Calculated properties

According to PET-OMat-S (machine-learned potential), copper(II) sulphide (CuS) (P6₃mc, hexagonal) (+1.2% (0001) biaxial strain) has a lowest zone-centre optic mode frequency (negative when imaginary) of 21.30 cm-1.
According to LDA, Rh₃Cu₂In (P4/mmm, tetragonal) (lattice parameters set to Rh₃Zn₂In values) has a magnetic moment of 0.20 Bohr magnetons per atom.